Simulation summary

DFT (r2SCAN) predicts that Cu4GaGe [Imma, No. 74] has an enthalpy of formation of 0.00 eV per atom.

DFT (r2SCAN) predicts that Ba2MgAl3Sn4 [P-4m2] has a Sn 5p PDOS per atom integrated over occupied states of 3.3 and a Sn 5p-band center vs. EF (occupied states) of -2.85 eV.

DFT (r2SCAN) gives Ba3Pd4Sn2 [C2/m] a density of states at the Fermi energy including spin-orbit interaction of 0.63 per eV per atom.

DFT (r2SCAN) gives Sc2Fe3Sn [P6_3/mmc, No. 194] an interband contribution to ε2 at 3 eV of 13 and an interband contribution to ε2 at 5 eV of 7.9.

r2SCAN+U predicts that SrNi3(CO3)4 [R32, No. 155] has a ⟨μ_spin(Ni)⟩ including induced moments of 2 Bohr magnetons.

DFT (r2SCAN) predicts that Ti2CrCoIr2Ga2 [P-4m2, No. 115] has a R(450 nm) of 51 %, a R(550 nm) of 50 %, a R(633 nm) of 48 % and a R(650 nm) of 48 %.

r2SCAN+rVV10 predicts that CsMgBiPo3 [P2_1/m, No. 11] has a mean atomic volume of 41.9 Å^3/atom.

hybrid DFT (HSE06) gives AgCd3Hf3F20 [P6_3/m, No. 176] a calculated electronic band gap of 2.85 eV.

DFT (r2SCAN) gives Ba2CdWO6 [C2/m, No. 12] an energy spacing of the two uppermost valence bands of 0.00 eV.

r2SCAN+rVV10 gives CsTlThCl6 [P-31c] a size of the Cl NMR quadrupolar coupling CQ of 6.66 MHz and a highest nuclear quadrupole resonance frequency of chlorine of 3.55 MHz.

DFT (r2SCAN) predicts that PbCr5Se8 [C2/m, No. 12] has a magnitude of the Cr spin magnetic moment with spin-orbit coupling of 2.95 Bohr magnetons and a net spin magnetisation including spin-orbit coupling of 15.29 μB per formula unit.

DFT (r2SCAN) predicts that Pt2AgZn [P4/mmm, No. 123] has a density of states at the Fermi energy including spin-orbit interaction of 0.31 per eV per atom.